ruthenium aluminide (110) bonded to calcium fluoride (111) (fluorite structure)
functional: r2SCAN+rVV10
remark: this method failed a lab check: a work of adhesion's change between two substrates
separation work: 0.45 J m⁻²
work of adhesion (capped at twice the metal surface energy): 0.45 J m⁻²
wetting angle θ: 146 °

Fm-3m CoSi2(110) on Pm-3m NiAl(110)
functional: r2SCAN+rVV10
ideal work of separation (W$_{sep}$): 3.09 J m⁻²
shortest distance across the interface: 2.22 angstrom
ΔΦ (film relative to the substrate): 0.07 eV

bilayer CuTe2Br
functional: r2SCAN+rVV10
work of adhesion (W$_{ad}$): 0.323 J m⁻²
shear stiffness: 21.1 GPa/nm
van der Waals gap (nucleus to nucleus): 2.536 angstrom

F-43m TmNiSb(110) on an I4mm BST50(100) [perovskite (110)] substrate
functional: r2SCAN+rVV10
ideal work of separation (W$_{sep}$): 1.75 J m⁻²
shortest distance across the interface: 1.98 angstrom
interfacial dipole: 0.10 eV